DFT results

r²SCAN+D3(BJ) gives the neutral point defect Sb_Se (6-fold site) in Sb2Se [P-3m1] (supercell of 36 atoms, under antimony-rich conditions) a defect formation energy of 0.36 eV. r2SCAN meta-GGA predicts that the neutral point defect In_i in In5PdZr [P4/mmm] (28-atom simulation cell, with respect to the elemental phases) has a defect formation energy of 2.17 eV. GGA-PBEsol predicts that the neutral point defect Rh_Pt in Mg5PtRh2 [Pbam] (32-atom simulation cell, with respect to the elemental phases) has a defect formation energy of 0.76 eV. GGA-PBEsol predicts that a neutral Ge vacancy in LaNi2GeN [C2/c] (30-atom cell, from the pure elements) has a defect formation energy of 2.98 eV. r²SCAN-L gives the neutral point defect Ta_Hf in C4HfTa3 [Cmmm] (32-atom simulation cell, with respect to the elemental phases) (remark: doubtful: it includes the strain energy of another functional's geometry) a defect formation energy of 1.09 eV. r²SCAN+D3(BJ) gives a neutral H vacancy in Cu2PtC6N8H6 [P-3m1] (69-atom cell, from the pure elements) a defect formation energy of 2.02 eV. GGA-PBEsol gives the neutral point defect Va_Hg in HgTe2Zn [Pna21] (32-atom simulation cell, with respect to the elemental phases) a defect formation energy of 1.63 eV. GGA-PBEsol gives the neutral point defect In_Pt in GaIn8Pt3 [Pm-3m] (24-atom simulation cell, with respect to the elemental phases) a defect formation energy of 1.99 eV. r²SCAN+D3(BJ) gives the neutral point defect Va_S (site 2 of 4) in MoNbS8W2 [Imm2] (24-atom simulation cell, with respect to the elemental phases) a defect formation energy of 2.97 eV. r²SCAN+D3(BJ) predicts that the neutral point defect Va_Ga (next to 1 N) in As2Ga5N2P [Cm] (30-atom simulation cell, with respect to the elemental phases) has a defect formation energy of 2.35 eV. PET-OMat-S (machine-learned potential) predicts that the neutral point defect Va_Te (site 2 of 2) in Cd5Se2Te3 [Imm2] (30-atom simulation cell, with respect to the elemental phases) has a defect formation energy of 2.31 eV. r²SCAN-L gives the neutral point defect Va_Ge in GeHfTi [P4/nmm] (24-atom simulation cell, with respect to the elemental phases) (remark: doubtful: it includes the strain energy of another functional's geometry) a defect formation energy of 4.05 eV. HSE06 hybrid DFT gives the neutral point defect La_Au in AuLaYZn [F-43m] (32-atom simulation cell, with respect to the elemental phases) (remark: doubtful: it includes the strain energy of another functional's geometry) a defect formation energy of 2.67 eV. PET-OMat-S (machine-learned potential) gives the neutral point defect Va_Cd in a sheet of CdSe3Zn2 (36-atom simulation cell, with respect to the elemental phases) a defect formation energy of 2.00 eV. MACE-MPA-0 (machine-learned potential) gives the neutral point defect Ga_Cu in CuGaO4Pd [Imma] (28-atom simulation cell, with respect to the elemental phases) a defect formation energy of -2.49 eV. HSE06 hybrid DFT gives the neutral point defect H_i in Ir2La2Ni [C2/m] (30-atom simulation cell, with respect to the elemental phases) (remark: doubtful: it includes the strain energy of another functional's geometry) a defect formation energy of -0.39 eV.